Simulation summary

| formula | symmetry | method | remark | E_mix (ref. In3GaTe2Se2 and In3GaTe2S2, both Cm) [meV/atom] |
|---|---|---|---|---|
| In3GaTe2SeS | Cm, no. 8 | PBEsol+D3(BJ) | doubtful: it includes the strain energy of another functional's geometry | -0.714 |